Computed values

Formula	Symmetry	Case	Theory	Remark	net magnetic moment μ [μ_B/atom]
Cu2CrGaO4	P-3m1	spins up-up-down	HSE06	-	0.12
Cu2Cr3SbSe8	R-3m	spins 120° order	HSE06	-	0.00
tetragonal NbAu6Ni	P4/mmm	-	vdW-DF2	doubtful: a missing or small moment may come from starting with too little spin, or none	0.00
Ce4Pt3Au	Pmm2	-	PBEsol	-	0.25
trigonal Fe3CoPdMn	P3m1	at 10 GPa	PBEsol	-	1.77
hexagonal PuI3	P63/m	-	r2SCAN	-	1.25
monoclinic MnAu3Mg	P21/m	-	HSE06	-	0.91
monoclinic C4H12Br4CuN2	C2/c	at 9 GPa	MS0	-	0.04